DFT results

Task: estimate the rev-vdW-DF2//r2SCAN+rVV10 result for the reaction Co(HCOO)* + HCOOH(g) → Co(HCOO)2* + H* (on O) at a top Co atom (originally bonded to 5 O) on clean CoO(100) (1.42 nm² cell) (remark: not checked against measurements; a structure isn't fully relaxed; its electronic state is in doubt).
Answer: ΔE_rxn for the ligand-uptake step -1.73 eV

Q: What does r2SCAN+rVV10 give for a vacuum-separated ZrO2 (111) slab containing 5 cation planes and constructed from the non-centrosymmetric orthorhombic structure (space group Pca2_1) (polar axis c, in-plane lattice relaxed, with areas as cut, with 1 × (OH⁻ added on the positive face and H⁺ added on the negative face) per 46 Å² cell) (remark: not checked against measurements)?
A: The interlayer relaxation between cation layers 1 and 2 relative to the bulk (numbered from the positive polar surface) is 1.5 %, the interlayer relaxation between cation layers 2 and 3 relative to the bulk (numbered from the positive polar surface) is 0.9 %, the interlayer relaxation between cation layers 3 and 4 relative to the bulk (numbered from the positive polar surface) is 1.4 % and the interlayer relaxation between cation layers 4 and 5 relative to the bulk (numbered from the positive polar surface) is 1.0 %.

Q: What does r2SCAN give for cubic C (Fd-3m, no. 227) (in tension along [100], other stresses relaxed)?
A: The tensile Cauchy stress σ at a strain of 30% is 205.6 GPa, the tensile Cauchy stress σ at a strain of 32.5% is 210.2 GPa, the tensile Cauchy stress σ at a strain of 35% is 213.0 GPa, the tensile Cauchy stress σ at a strain of 37.5% is 214.0 GPa, the tensile Cauchy stress σ at a strain of 40% is 211.9 GPa and the tensile Cauchy stress σ at a strain of 42.5% is 208.2 GPa.

Q: What does PBEsol on HSE06 geometries give for N on O's site next to interstitial Cu in alpha-quartz SiO2 (P3221) (charge +1, spin 1/2, about C1 symmetry, nucleus: O with 2 Si at 1.67 to 1.68 Å and 1 Cu at 1.93 Å, 1.93 Å from the atom with the most spin)?
A: The isotropic ¹⁷O hyperfine constant A_iso is -9.11 MHz, the axial component of the ¹⁷O hyperfine tensor, (A∥ − A_iso)/2 is -3.96 MHz, the electric quadrupole interaction constant eQV_zz/h of O-17 is 4.95 MHz and the spin density integrated over the atom's Voronoi cell is 0.020 electrons.

Task: estimate the B2GP-PLYP-D3(BJ)//ωB97X-D3(BJ) result for the gas-phase EI fragmentation NbO(NH2)2 + e⁻ → [Nb(NH2)2]⁺ + O + 2e⁻ (remark: not checked against measurements).
Answer: thermochemical onset at 0 K 14.30 eV

Task: estimate the r2SCAN result for a Ga atom (neighbours O at 1.78, 1.84 and 1.87 Å; nearest metal In at 2.67 Å; 2.27 Å from the defect) at an O vacancy holding one H (charge 0; as H on metal; the missing O was bonded to 1 In and 2 Ga; nearest metals In at 1.9 Å, Ga at 2.0 Å, Ga at 2.3 Å, Ga at 3.2 Å and Ga at 3.6 Å) in amorphous In-Ga oxide (In:Ga = 1:5) (remark: a learned potential made the glass; this form is never the stable one in HSE06).
Answer: l = 0 component of the spin population in the atom's PAW augmentation sphere 0.059 electrons, p component of the local spin magnetization in the PAW sphere 0.089 electrons and atomic d spin population ρd within the PAW radius 0.013 electrons

Q: What does HSE06-D3(BJ) give for the band of the symmetric N-H stretch of weakly hydrogen-bonded NH2 bonded to Si (2 modes per cell) at the reacting site before the step N-H* + SiMe3Cl → N-SiMe2Cl* + CH4 on β-Si3N4(0001) with surface densities of 6.0 nm⁻² for NH2 and 6.0 nm⁻² for NH (1.5 nm² cell)?
A: The mean bond length ⟨r⟩ of the stretching bonds is 1.009 Å.

Q: What does PBEsol on HSE06 geometries give for a Cd_{Si} center in Si (charge 0, spin 1, about C3v symmetry, nucleus: Si with 4 Si at 2.33 to 2.36 Å, 4.71 Å from the atom with the most spin, mean of 3 alike) (remark: the ground state is unsure)?
A: The spin density integrated over the atom's Voronoi cell is 0.015 electrons.